DFT results

triclinic TaCsOBrCl3 [P1] / GGA-PBEsol (remark: doubtful: it includes the strain energy of another functional's geometry) / enthalpy of formation: -1.93 eV per atom
tetragonal InFe2MoN [P4/mmm] / r2SCAN+rVV10 (remark: doubtful: it includes the strain energy of another functional's geometry) / enthalpy of formation: -0.08 eV per atom
orthorhombic CdCu2GeS2Se2 [Fmm2] / SG4 / enthalpy of formation: -0.33 eV per atom
monoclinic Zn2AgCuRb2Se4 [C2/m] / GGA-PBEsol / enthalpy of formation: -0.66 eV per atom
orthorhombic CrNb5 [Cmmm] / SevenNet-l3i5 (machine-learned potential) / enthalpy of formation: 0.09 eV per atom
trigonal TiHf2GeC4 [P3m1] / r²SCAN / enthalpy of formation: -0.22 eV per atom
TeCl [C2/m] / optPBE-vdW / enthalpy of formation: -0.49 eV per atom
monoclinic Sn2OH2 [C2/m] / vdW-DF / enthalpy of formation: -0.35 eV per atom
orthorhombic Sc4Sb2AsTe [Cmmm] / GGA-PBEsol / enthalpy of formation: -1.17 eV per atom
tetragonal BaLi2SbP [I4mm] / revTPSS (remark: doubtful: it includes the strain energy of another functional's geometry) / enthalpy of formation: -0.86 eV per atom
trigonal In2B4As3Sb3 [P3m1] / LDA / enthalpy of formation: 0.30 eV per atom
Mg2PbSnTe4 [P2/m] / PET-MAD-S 1.6 (machine-learned potential) / enthalpy of formation: -0.68 eV per atom
double perovskite RuLa2LiO6 / GGA-PBEsol (remark: not the ground state) / enthalpy of formation: -2.56 eV per atom
trigonal Ga2AlLa [P-3m1] / LDA / enthalpy of formation: -0.47 eV per atom
trigonal SnHf2S6 [P-3m1] / LDA (remark: doubtful: it includes the strain energy of another functional's geometry) / enthalpy of formation: -1.30 eV per atom
tetragonal Cd3PbSe4 [I-42m] / SevenNet-0+D3(BJ) (machine-learned potential) / enthalpy of formation: -0.51 eV per atom
tetragonal MgSrBa2O [P4/mmm] / r²SCAN / enthalpy of formation: -1.13 eV per atom
tetragonal lithium aluminum disulfide [P-4m2] / PET-MAD-S 1.6+D3(BJ) (machine-learned potential) / enthalpy of formation: -1.53 eV per atom
LuAt3 [Cmcm] / r2SCAN+D3(BJ) / enthalpy of formation: -1.49 eV per atom
tetragonal ZnMoSb [I4mm] / LDA / enthalpy of formation: 0.13 eV per atom
monoclinic GaIn3N2SbP [Cm] / r²SCAN / enthalpy of formation: -0.01 eV per atom
tetragonal VW2HfC4 [I4/mmm] / r2SCAN+D3(BJ)-ATM+SOC (remark: doubtful: it includes the strain energy of another functional's geometry) / enthalpy of formation: -0.30 eV per atom
YCs2BiSeS3 [Pm] / r2SCAN+rVV10 / enthalpy of formation: -1.58 eV per atom
MgLi2TiSe4 [I-4] / LDA / enthalpy of formation: -1.13 eV per atom
tetragonal ZnBe2Se2Te [I-4m2] / PET-OMat-S (machine-learned potential) / enthalpy of formation: -0.60 eV per atom
orthorhombic Al4Rh2Ir [Cmmm] / GGA-PBEsol / enthalpy of formation: -0.88 eV per atom
rhombohedral Sn7STe6 [R-3m] / r²SCAN / enthalpy of formation: -0.27 eV per atom
orthorhombic ZrHf2N [Cmmm] / RPA@r2SCAN / enthalpy of formation: -0.96 eV per atom
orthorhombic Li2NaS9 [Imm2] / PBEsol+D3(BJ) (remark: doubtful: it includes the strain energy of another functional's geometry) / enthalpy of formation: -0.59 eV per atom
hexagonal ZnRbP [P-6m2] / r²SCAN / enthalpy of formation: -0.55 eV per atom
rhombohedral RhLiSe2 [R-3m] / LDA / enthalpy of formation: -0.69 eV per atom
monoclinic MoNbHf4C6 [C2/m] / WC (remark: doubtful: it includes the strain energy of another functional's geometry) / enthalpy of formation: -0.79 eV per atom